Calculated properties

| formula | symmetry | method | remark | energy of mixing ΔE_mix (reference states: MgY2ScN and ZnY2ScN, both in space group P4/mmm) [meV/atom] |
|---|---|---|---|---|
| Sc2Y4ZnMgN2 | I4/mmm | SevenNet-l3i5 (machine-learned potential) | doubtful: the cell and its end members may not have kept one structure | 7.437 |